Simulation summary

Mn₅Co₆Al (Cmmm) / DFT-r2SCAN / redness a* less yellowness b* 3.2